Simulation summary

BEEF-vdW gives the (110) surface of Ru2NiGeSi2 (P4/mmm) (4.2 Å film) a density of states within about 0.2 eV of the Fermi level of 0.508 states/eV per atom.
HSE12 gives La2ZnIn(110) (P4/mmm, no. 123) (13.3 Å thick film) a density of states within about 0.2 eV of the Fermi level of 0.689 states/eV per atom.